| formula | symmetry | functional | remark | energy of mixing from In3P2As and In3Sb2As in the P3m1 structure [meV/atom] |
|---|---|---|---|---|
| trigonal In₆Sb₃PAs₂ | P3m1 | PET-OMAD-S+D3(BJ) (machine-learned potential) | doubtful: the cell and its end members may not have kept one structure | 17.07 |